Task: estimate the vdW-DF2 result for Zn2MgO3 [No. 44] (-1.2% uniaxial strain along [001]).
Answer: energy relative to the unstrained cell 0.391 meV/atom and uniaxial stress, positive in tension -0.694 GPa

Q: What does DFT (LDA) give for Heusler AlFe2V (-4.5% uniaxial strain along [001])?
A: The energy relative to the unstrained cell is 31.66 meV/atom and the uniaxial stress, positive in tension is -20.79 GPa.

Q: What does PET-OMat-S (machine-learned potential) give for ordered W0.5Mo0.5N [No. 164] (+1% biaxial strain in the (0001) plane)?
A: The energy relative to the unstrained cell is 4.133 meV/atom and the mean in-plane stress, positive in tension is 6.411 GPa.

Task: estimate the Tersoff (force field) result for C2Si3 [Cm] (-3.6% uniaxial strain along [100], other dimensions held).
Answer: energy relative to the unstrained cell 28.58 meV/atom and uniaxial stress, positive in tension -22.64 GPa

Task: estimate the PET-OMat-S (machine-learned potential) result for Nb2Ta2AsP3 [No. 5] (+1% uniaxial strain along [100]).
Answer: energy relative to the unstrained cell 1.845 meV/atom and uniaxial stress, positive in tension 3.488 GPa

Q: What does DFT-PBE give for NbTaLiNaO6 [No. 146] (+1% biaxial strain in the (10-10) plane)?
A: The energy relative to the unstrained cell is 1.312 meV/atom and the mean in-plane stress, positive in tension is 2.071 GPa.

Q: What does Tersoff (force field) give for Ge3Si [Cm] (-3% biaxial strain in the (001) plane)?
A: The energy relative to the unstrained cell is 22.18 meV/atom and the mean in-plane stress, positive in tension is -5.577 GPa.

Q: What does DFT-PBE give for NbTaNa2O6 [No. 146] (+1% biaxial strain in the (0001) plane)?
A: The energy relative to the unstrained cell is 1.633 meV/atom and the mean in-plane stress, positive in tension is 2.256 GPa.

Task: estimate the PET-OMAD-S (machine-learned potential) result for TiSiC2 [No. 156] (-2.4% biaxial strain in the (0001) plane).
Answer: energy relative to the unstrained cell 13.83 meV/atom and mean in-plane stress, positive in tension -8.497 GPa

Q: What does PET-OMat-S (machine-learned potential) give for Ta6CN2 [No. 12] (+2.4% biaxial strain in the (001) plane)?
A: The energy relative to the unstrained cell is 11.03 meV/atom and the mean in-plane stress, positive in tension is 4.992 GPa.

Task: estimate the PET-OMat-S (machine-learned potential) result for ordered WGe0.5Si1.5 [No. 38] (+1.6% biaxial strain in the (001) plane).
Answer: energy relative to the unstrained cell 9.275 meV/atom and mean in-plane stress, positive in tension 6.515 GPa

Q: What does PET-OMat-S+D3(BJ) (machine-learned potential) give for ordered Ga0.75Al0.25As [No. 6] (+3% shear strain between [001] and [100])?
A: The energy relative to the unstrained cell is 2.134 meV/atom and the shear stress is 0.991 GPa.

Task: estimate the GFN1-xTB (tight binding) result for Ga6InAlP2As6 [No. 8] (+2.25% shear strain between [100] and [010]).
Answer: energy relative to the unstrained cell 1.078 meV/atom and shear stress 0.686 GPa

Task: estimate the DFT-r2SCAN result for NaAuC2N2 [R-3] (+1% biaxial strain in the (0001) plane).
Answer: energy relative to the unstrained cell 0.204 meV/atom and mean in-plane stress, positive in tension 0.326 GPa

Q: What does PET-OMat-S (machine-learned potential) give for KFeF3 [P4/mmm] (+4.5% shear strain between [001] and [110])?
A: The energy relative to the unstrained cell is 2.111 meV/atom and the shear stress is 1.027 GPa.

Q: What does MEAM (force field) give for Co2Ni5 [Immm] (-1% uniaxial strain along [100])?
A: The energy relative to the unstrained cell is 0.904 meV/atom and the uniaxial stress, positive in tension is -2.681 GPa.

Task: estimate the GFN1-xTB (tight binding) result for ordered Si0.5Sn0.5 [No. 44] (-2% uniaxial strain along [100]).
Answer: energy relative to the unstrained cell 2.600 meV/atom and uniaxial stress, positive in tension -1.442 GPa

Task: estimate the SevenNet-l3i5 (machine-learned potential) result for Rb3Cs3O2Br2 [No. 69] (-1.5% biaxial strain in the (001) plane).
Answer: energy relative to the unstrained cell 1.916 meV/atom and mean in-plane stress, positive in tension -0.558 GPa

Task: estimate the MACE-MPA-0 (machine-learned potential) result for CuBa2TeO6 [No. 139] (+2% biaxial strain in the (110) plane) (remark: doubtful: it relaxed to a cell whose proportions differ from the given one's by over 8%).
Answer: energy relative to the unstrained cell 4.490 meV/atom and mean in-plane stress, positive in tension 2.412 GPa

Task: estimate the PET-OMat-S (machine-learned potential) result for LaOs3Si2 [P6/mmm] (+1% uniaxial strain along [11-20]).
Answer: energy relative to the unstrained cell 0.913 meV/atom and uniaxial stress, positive in tension 1.671 GPa

Task: estimate the vdW-DF-C09 result for Sn2PbBaO6 [No. 38] (+1.6% biaxial strain in the (001) plane, other dimensions held).
Answer: energy relative to the unstrained cell 7.078 meV/atom and mean in-plane stress, positive in tension 4.733 GPa

Q: What does Stillinger-Weber (force field) give for HgTe [No. 216] (+0.8% uniaxial strain along [110])?
A: The energy relative to the unstrained cell is 0.272 meV/atom and the uniaxial stress, positive in tension is 0.322 GPa.

Task: estimate the DFT-PBE result for ordered Sn0.1Ge0.7Si0.2 [No. 160] (+2% biaxial strain in the (0001) plane, other dimensions held).
Answer: energy relative to the unstrained cell 8.205 meV/atom and mean in-plane stress, positive in tension 2.763 GPa

Task: estimate the SevenNet-0 (machine-learned potential) result for Co2LaB2 [No. 139] (+1.6% biaxial strain in the (001) plane, other dimensions held).
Answer: energy relative to the unstrained cell 7.302 meV/atom and mean in-plane stress, positive in tension 5.229 GPa